crystal; symmetry; theory; remark; result
ZrWMo2S8 (zirconium tungsten molybdenum sulfide); No. 187; rVV10; doubtful: the cell's symmetry or starting geometry may have kept it from a lower structure; DOS within ~0.4 eV of EF 0.154 states/eV per atom
intermetallic Ta2VPd9; No. 123; vdW-DF2; not the ground state; "DOS within ~0.4 eV of EF 0.898 states/eV per atom; spin polarization near EF 42.82 %; largest single-site spin moment (m_max) 2.187 μ_B"